When ordered In0.5Ga0.5AlO3 in R3 (uniaxial [0001] strain of -1.2%) is calculated with SevenNet-l3i5 (machine-learned potential), the volume is 10 Å3/atom.
When ordered In0.5Al0.5P in P-4m2 (uniaxial [001] strain of +2.4%) is calculated with DFT (PBEsol), the volume is 23 Å3/atom.
When polar orthorhombic hafnium oxide in Pca2_1 (+1.2% biaxial strain parallel to (001)) is calculated with DFT (PBEsol) (remark: doubtful), the energy relative to the unstrained structure is 4.372 meV atom⁻¹.
We ran optB88-vdW on half-Heusler yttrium platinum bismuthide (uniaxial [111] strain of +1%) and found that its energy relative to the unstrained structure is 0.834 meV atom⁻¹ and its longitudinal stress in uniaxial tension (+) or compression (−) is 1.047 GPa.
When intermetallic PbNiSn in I4_1/acd is calculated with DFT (PBE), the volume is 22 Å3/atom.
When indium aluminum oxide (InAlO3) in R-3 is calculated with DFT (PBEsol), the hole effective mass (harmonic mean over directions) is 2.035 m₀.
When intermetallic NbCo2Ga in P4/mmm is calculated with DFT (PBE) (remark: without LO-TO splitting), the highest Γ-point phonon frequency is 245 cm^-1.
We ran DFT (PBEsol) on GeSi2 in Imma (at 3 GPa) and found that its computed minimum direct band gap is 0.795 eV.